Simulation summary

We ran r2SCAN ΔSCF on r2SCAN+rVV10 geometries on a surface Si atom (bonded to 4 N; 0.6 Å below the adsorbate-free surface's top heavy atom) beside intact adsorbed aniline on pristine (10-10) facet of β-phase Si₃N₄ (coverage 0.76 per nm²) (remark: its lab check passed, but had no case like this; at best metastable, as a reacted form is lower; a bond of the surface opens) and found that its Si 2p3/2 core ionization energy (relative to the vacuum level of the surface with no adsorbate, calibrated using one experimental peak) is 108.40 eV, its Si 2p3/2 binding energy shift relative to the substrate peak is 1.01 eV, its initial-state part of BE(Si 2p3/2) − BE(substrate Si 2p3/2) is 1.12 eV and its final-state term of ΔEB(Si 2p3/2) relative to the substrate peak is -0.11 eV.